Crystal  Space group  System  experiment  Functional  Remark  Result
Tl3AsO4  P63  -  -  DFT (r2SCAN)  -  atomic volume 22 Å³/atom
Pd3Se4  Fd-3m  (311) facet  -  r²SCAN+rVV10  -  vacuum work function 5.5 eV
SrO2  C2/c  -  SrO2 (I4/mmm): density 4.78 g/cm³  r²SCAN+rVV10  -  mass density 4.61 g/cm3; formation energy with respect to competing phases -115 meV per atom; cohesion energy 4.71 eV per atom
WBi4O8Te  Ima2  -  -  DFT (r2SCAN)  -  magnetic moment 0.0 μB/atom
Mg2ZnF6  P42/mnm  temperature: 300  -  Boltzmann equation in r²SCAN  -  isotropic average of the lattice thermal conductivity at 300 K at the r2SCAN level 9.5 W/(m K); smallest eigenvalue of the κ_L tensor at 300 K (r2SCAN-BTE) 8.97 W/(m K); ratio of maximum to minimum directional lattice thermal conductivity at 300 K from the Boltzmann transport equation with the r2SCAN functional 1.18; average phonon broadening relative to mode frequency at 300 K from the BTE with the r2SCAN functional 1.80 %; Wigner coherence term as a fraction of the total lattice thermal conductivity at 300 K (r2SCAN, Boltzmann transport) 7.00 %
Zr4Hf3Sc8ZnN16  R3m  -  -  r²SCAN, from the optical spectrum  -  Drude plasma energy ħω_p 4.74 eV
UWO6  P21/c  -  -  r²SCAN+U  without LO-TO splitting  top zone-centre optical mode 1001 cm-1
Cs2MgCdBr6  Fm-3m  temperature: 600, bands: hse06, doping: 21  -  Boltzmann transport at a constant relaxation time (r²SCAN's bands fitted to HSE06's, with spin-orbit coupling)  -  (S²σ)_max for electron doping (CRTA, τ = 10 fs, T = 600 K) 5.6 μW/(cm K²); n-type PF_max (best axis, 600 K, τ = 10 fs) 5.6 μW/(cm K²); peak σS² along the most favorable axis relative to σS² along the least favorable axis at equal n-type doping (600 K) 1.0; S (p-type, 10²¹ cm⁻³, 600 K, constant τ) 154 μV/K; conductivity effective mass m*_c at 600 K for a hole concentration of 10²¹ cm⁻³ 2.32 m0; hole complexity factor at 600 K and p = 10²¹ cm⁻³ 1.6
TaSi2P4  R3m  (001) facet  -  r²SCAN+rVV10  -  vacuum work function 5.4 eV
cubic BaTiO3  Pm-3m  (110) surface  -  DFT (r2SCAN)  -  surface energy σ 1.2 J/m2
InAg3O6  R-3m  -  -  DFT (r2SCAN)  -  mass density 5.77 g/cm3; cohesion energy 3.19 eV per atom
Nb3PaO10  P6mm  -  -  r²SCAN+rVV10  -  bulk modulus K 170 GPa